crystal; symmetry; case; method; remark; highest phonon wavenumber at q = 0 (without LO–TO splitting) [1/cm]
tetragonal SrPb2Bi; P4/mmm; -0.8% isotropic strain within the (110) plane; DFT-r2SCAN; without LO-TO splitting; 126
trigonal TeP2O6F2; P-3; +1% isotropic strain within the (0001) plane; SevenNet-0+D3(BJ) (machine-learned potential); without LO-TO splitting; 954
tetragonal ordered ZnS0.5Se0.25Te0.25; I-42m; -; MACE-MPA-0 (machine-learned potential); without LO-TO splitting; 263
TaVCu6Zn4; I4/mmm; +2.4% shear strain between [110] and [001]; DFT-r2SCAN; without LO-TO splitting; 280
trigonal Pt3Au2; P-3m1; -; DFT-HSE06; without LO-TO splitting; 154
hexagonal HfPd2Mg; P6_3/mmc; -; PET-MAD-S 1.6 (machine-learned potential); without LO-TO splitting; 311
tetragonal BaAg2S2; I4/mmm; -; DFT-PBEsol; without LO-TO splitting; 267
tetragonal Mg4AuSn; I422; -; DFT-HSE06; without LO-TO splitting; 245